DFT results

When a defect pair of tungsten substituting for indium and lithium substituting for zinc in IGZO [P2/m, no. 10] (Ga and Zn ordered in rows, charge 0, spin 1, on the In site with 6 O at a mean 2.19 Å, about C1 symmetry) is calculated with PBEsol on HSE06 geometries (remark: sensitive to the k-mesh), the spin population summed over all Ga atoms is 0.03 electrons, the spin population summed over all In atoms is 0.13 electrons, the spin population summed over all Li atoms is 0.00 electrons, the spin population summed over all O atoms is 0.52 electrons, the spin population summed over all W atoms is 1.30 electrons and the spin population summed over all Zn atoms is 0.02 electrons.
We ran DD-PBE0 on HSE06 geometries on interstitial platinum in α-gallium nitride (charge +1, spin 1/2, about C1 symmetry) and found that its spin population summed over all Ga atoms is 0.01 electrons, its spin population summed over all N atoms is 0.66 electrons and its spin population summed over all Pt atoms is 0.34 electrons.
We ran PBEsol on HSE06 geometries on a defect pair of a missing gallium atom and hafnium substituting for gallium in β-gallium oxide (charge -1, spin 1/2, on the Ga site with 4 O at a mean 1.84 Å and the Ga site with 4 O at a mean 1.84 Å, about Cs symmetry) (remark: this charge is never the stable one) and found that its spin population summed over all Ga atoms is -0.02 electrons, its spin population summed over all Hf atoms is 0.00 electrons and its spin population summed over all O atoms is 1.02 electrons.
We ran HSE06 on Ga on Ti's site next to interstitial H in rutile TiO2 [P42/mnm] (charge -1, spin 1/2, about C1 symmetry) and found that its spin population summed over all Ga atoms is 0.00 electrons, its spin population summed over all H atoms is 0.00 electrons, its spin population summed over all O atoms is 0.05 electrons and its spin population summed over all Ti atoms is 0.95 electrons.
When a defect pair of zinc substituting for tin and gallium substituting for tin in rutile tin dioxide [P42/mnm, no. 136] (charge -2, spin 1/2, about Cs symmetry) is calculated with HSE06, the spin population summed over all Ga atoms is -0.01 electrons, the spin population summed over all O atoms is 1.02 electrons, the spin population summed over all Sn atoms is -0.01 electrons and the spin population summed over all Zn atoms is 0.00 electrons.